First-principles data

Calculations on AlGaIn2Sc8 (Imm2) with r²SCAN+SOC yield a calculated band gap of 0.00 eV.